Calculated properties

Compound	Space group	Case	Theory	Longest center-to-vertex distance in the La coordination polyhedron [Å]	Strain perpendicular to the (001) plane [%]
AlFeLa2O6	C2/m	biaxially strained by +3% in the (001) plane	DFT (r2SCAN)	2.568	-1.807
TiAlLaO5	C2/c	biaxially strained by +1.5% in the (001) plane	hybrid DFT (HSE06)	2.624	-0.909